Simulation summary

SmCd$_2$ [P6/mmm]; PBEsol, quasi-harmonic to first order; average linear thermal expansion coefficient at 300 K (PBEsol) 19.7 10⁻⁶/K; thermodynamic Gruneisen parameter γ$_{th}$ from PBEsol at T = 300 K 1.75; PBEsol temperature derivative of pressure at constant volume at 300 K 3.04 MPa/K
thiospinel CuTi2S4 [Fd-3m]; r2SCAN; density 3.83 g cm⁻³; energy relative to the most stable decomposition products -35 meV atom⁻¹; atomization energy per atom 4.93 eV per atom; total density of states (TDOS) at E$_F$ 0.48 per eV per atom
LuOAt [C2/m]; r2SCAN+D4; energy relative to the most stable decomposition products -81 meV atom⁻¹
Rh3Pt4Cu2 [C2/m]; r2SCAN+rVV10; calculated electronic band gap 0.00 eV